monoclinic hafnium oxide (P2_1/c, #14), Cu_i–Zr_Hf pair, charge 0, spin 1/2, about C1 symmetry, nucleus: Hf with 7 O at 2.04 to 2.28 Å, 3.45 Å from the atom with the most spin by r2SCAN on HSE06 geometries (remark: hardly checked against measurements for such a metal; this charge is never the stable one; the isotropic part lacks core polarization) => A_iso(¹⁷⁷Hf) 38.1 MHz, ¹⁷⁷Hf dipolar HFC A_dip (A∥ = A_iso + 2A_dip) 1.03 MHz